Within r²SCAN+rVV10, the orthorhombic Ag3AsS4(110)/wurtz-stannite AgCd2GaS4(110) interface is found to have a work of separation of 0.71 J/m², a shortest distance across the interface of 2.50 Å and a dipole potential step across the interface of -0.20 eV.
the tetragonal YB4(110)/tetragonal Zr5Te4(110) interface was studied in r²SCAN+rVV10, where its work of separation equals 1.68 J/m², its shortest distance across the interface equals 2.31 Å and its contact potential difference Φ(YB4) − Φ(Zr5Te4) equals 0.84 eV.